Computed values

## ReSSe, sheet, on the lattice of WSSe
r2SCAN results
average DOS within approximately ±0.2 eV of the Fermi level: 1.300 states/eV per atom